[r2SCAN molecular dynamics] bare NiSi(010), in the setting Pnma, whose b is the shortest axis, recoil ejection of Si from the surface, kick along the outward normal to the Si atom, which has 4 Si-Ni and 1 Si-Si bonds to the surface and lies 0.01 Å below the highest atom, 1.13 nm² cell at 0 K, one trajectory after a recoil of 7.208 eV: maximum force opposing ejection of the Si atom = 2.67 eV/Å, height gained by the silicon atom at the force maximum = 1.70 Å, polar emission angle as the Si comes clear of the surface = 62 degrees, kinetic energy of the outgoing silicon atom transverse to the surface normal as it comes free = 0.56 eV, slab kinetic energy at the moment of Si escape = 0.33 eV, Δr_max of the slab atoms as the ejected Si comes clear = 0.61 Å